Calculated properties

Formula  Space group  Case  Method  Remark  Result
CdHgS4Zn2  No. 82  neutral vacant Cd site, 32-atom cell  DFT-r2SCAN  doubtful: the moment doesn't fit the electron count, so bands are partly filled on this k-mesh  total spin magnetic moment of the cell 1.194 Bohr magnetons; largest atomic spin magnetic moment 0.168 Bohr magnetons
Sn5Si7  Pmm2  Co substituting for Si (site 3 of 7), 1 in 14  r²SCAN+rVV10  doubtful  total spin magnetic moment of the cell 0.375 Bohr magnetons; largest atomic spin magnetic moment 0.593 Bohr magnetons
rock-salt PbTe  Fm-3m  Hf substituting for Pb, 1 in 16  DFT-r2SCAN  doubtful: the moment doesn't fit the electron count, so bands are partly filled on this k-mesh  total spin magnetic moment of the cell 0.820 Bohr magnetons; largest atomic spin magnetic moment 0.130 Bohr magnetons
anatase TiO2  I41/amd  As substituting for O, 1 in 20  r²SCAN+rVV10  -  total spin magnetic moment of the cell 1 Bohr magnetons; largest atomic spin magnetic moment 0.402 Bohr magnetons
Al2GaN6Sc3  No. 6  neutral vacant Sc site (site 1 of 3), 24-atom cell  DFT-r2SCAN  doubtful: the moment doesn't fit the electron count, so bands are partly filled on this k-mesh  total spin magnetic moment of the cell 2.618 Bohr magnetons; largest atomic spin magnetic moment 0.583 Bohr magnetons
perovskite KZnF3  Pm-3m  Ba substituting for K, 1 in 8  r²SCAN+D4  doubtful  total spin magnetic moment of the cell 0.407 Bohr magnetons; largest atomic spin magnetic moment 0.021 Bohr magnetons
RaI4  P-1  Te substituting for I (site 2 of 4), 1 in 24  DFT-HSE06  -  total spin magnetic moment of the cell 1 Bohr magnetons; largest atomic spin magnetic moment 0.567 Bohr magnetons
Ba2GeO6Zr  No. 225  neutral vacant Zr site, 40-atom cell  r²SCAN+D3(BJ)-ATM  doubtful: the moment doesn't fit the electron count, so bands are partly filled on this k-mesh  total spin magnetic moment of the cell 3.333 Bohr magnetons; largest atomic spin magnetic moment 0.315 Bohr magnetons
Br6Cs2Np  No. 225  Cl on the Br site, 1 in 24  DFT-HSE06  not the ground state  total spin magnetic moment of the cell 12 Bohr magnetons; largest atomic spin magnetic moment 3.199 Bohr magnetons
HgKTeTl  No. 216  Bi on the Te site, 1 in 8  r²SCANh  -  total spin magnetic moment of the cell 1 Bohr magnetons; largest atomic spin magnetic moment 0.260 Bohr magnetons
Cs2Pb2STe2  No. 12  neutral Pb antisite on the S site, 28-atom cell  r²SCAN+rVV10  doubtful: it relaxed to a cell whose proportions differ from the given one's by over 8%  total spin magnetic moment of the cell 2 Bohr magnetons; largest atomic spin magnetic moment 0.659 Bohr magnetons
AgCs2CuO4  No. 38  neutral vacant Cs site (6-fold site), 32-atom cell  MS-PBEl  -  total spin magnetic moment of the cell 1.001 Bohr magnetons; largest atomic spin magnetic moment 0.079 Bohr magnetons
AsMnOZn  No. 99  neutral vacant O site, 32-atom cell  EV93  -  total spin magnetic moment of the cell 0.001 Bohr magnetons; largest atomic spin magnetic moment 4.042 Bohr magnetons
Zr2Co12Si7  P-6  Sb substituting for Si (site 1 of 3), 1 in 14  DFT (LDA)  doubtful: the moment doesn't fit the electron count, so bands are partly filled on this k-mesh  total spin magnetic moment of the cell 0.676 Bohr magnetons; largest atomic spin magnetic moment 0.071 Bohr magnetons
antiperovskite CCo3Mg  -  Li on the Mg site, 1 in 8  DFT-r2SCAN  doubtful  total spin magnetic moment of the cell 13.78 Bohr magnetons
Br5Cs2MoO  No. 107  S on the O site, 1 in 4  r²SCAN+rVV10  -  total spin magnetic moment of the cell 4 Bohr magnetons; largest atomic spin magnetic moment 0.781 Bohr magnetons
AuCoK2O4  No. 6  Ni on the Co site, 1 in 4  SOGGA11  -  total spin magnetic moment of the cell 7 Bohr magnetons; largest atomic spin magnetic moment 1.538 Bohr magnetons
MnTiVSe4  P1  Sn substituting for Ti, 1 in 4  DFT-r2SCAN  -  total spin magnetic moment of the cell 0.012 Bohr magnetons; largest atomic spin magnetic moment 4.403 Bohr magnetons
AuCuF5  No. 15  neutral vacant F site (next to 1 Au), 28-atom cell  DFT-r2SCAN  -  total spin magnetic moment of the cell 3 Bohr magnetons; largest atomic spin magnetic moment 0.786 Bohr magnetons
chalcopyrite As2SiZn  No. 122  Nb on the Zn site, 1 in 10  optB86b-vdW  -  total spin magnetic moment of the cell 0.999 Bohr magnetons; largest atomic spin magnetic moment 0.582 Bohr magnetons
Al6As5Ga2Sb3  No. 8  neutral vacant Sb site (site 1 of 3), 48-atom cell  DFT-PBEsol  doubtful: it relaxed to a cell whose proportions differ from the given one's by over 8%  total spin magnetic moment of the cell 0.965 Bohr magnetons; largest atomic spin magnetic moment 0.043 Bohr magnetons
N2TeU2  No. 139  O on the N site, 1 in 10  DFT-HSE06  -  total spin magnetic moment of the cell 21 Bohr magnetons; largest atomic spin magnetic moment 1.733 Bohr magnetons
CoNi9Zr2  No. 123  neutral vacant Zr site, 48-atom cell  BEEF-vdW  doubtful  total spin magnetic moment of the cell 17.06 Bohr magnetons
orthorhombic CuGeO3  Pmma  Zn substituting for Ge, 1 in 8  optB86b-vdW+U  not the ground state  total spin magnetic moment of the cell 6 Bohr magnetons; largest atomic spin magnetic moment 0.706 Bohr magnetons
AgCNO  No. 148  Fe on the Ag site, 1 in 6  DFT-PBEsol  doubtful: the cell isn't fully relaxed  total spin magnetic moment of the cell 3 Bohr magnetons; largest atomic spin magnetic moment 2.560 Bohr magnetons
hafnon (HfO4Si)  -  Rh on the Hf site, 1 in 8  DFT-r2SCAN  -  total spin magnetic moment of the cell 1 Bohr magnetons; largest atomic spin magnetic moment 0.553 Bohr magnetons
CoMn2O6  -  Tc on the Mn site in a sheet, 1 in 8  DFT-PBEsol  -  total spin magnetic moment of the cell 20 Bohr magnetons; largest atomic spin magnetic moment 2.489 Bohr magnetons
KCr5Se8  C2/m  neutral Se vacancy (site 3 of 4), 28-atom cell  DFT-r2SCAN  -  total spin magnetic moment of the cell 32 Bohr magnetons; largest atomic spin magnetic moment 3.424 Bohr magnetons
Br3CsMn  No. 194  neutral vacant Cs site, 30-atom cell  N12  not the ground state  total spin magnetic moment of the cell 29 Bohr magnetons; largest atomic spin magnetic moment 4.229 Bohr magnetons
Mg2CdZnO4  P4/mmm  neutral Mg vacancy (site 2 of 2), 32-atom cell  r²SCAN+rVV10  doubtful: the moment doesn't fit the electron count, so bands are partly filled on this k-mesh  total spin magnetic moment of the cell 1.498 Bohr magnetons; largest atomic spin magnetic moment 0.147 Bohr magnetons
Rb3NaRu2O8  P-3m1  neutral O vacancy (2-fold site), 42-atom cell  DFT-r2SCAN  -  total spin magnetic moment of the cell 12 Bohr magnetons; largest atomic spin magnetic moment 1.014 Bohr magnetons
CsCl-type BaTe  -  As on the Te site, 1 in 16  TASK  -  total spin magnetic moment of the cell 0.939 Bohr magnetons; largest atomic spin magnetic moment 0.250 Bohr magnetons